PBEsol (partly with r2SCAN force constants) + T-matrix and Boltzmann transport gives Te$_{Si}$ in Si (defect charge +2, concentration 1e20 cm⁻³, carrier-phonon scattering not included) (remark: the same calculation in r2SCAN missed its lab check on dopants that give free carriers) a mean phonon-defect scattering rate (1 THz) of 0.57 ns⁻¹, a mean phonon-defect scattering rate (1.5 THz) of 4.9 ns⁻¹, a mean phonon-defect scattering rate (2 THz) of 51 ns⁻¹, a mean phonon-defect scattering rate (3 THz) of 93 ns⁻¹, a mean phonon-defect scattering rate (4 THz) of 71 ns⁻¹ and a mean phonon-defect scattering rate (6 THz) of 69 ns⁻¹.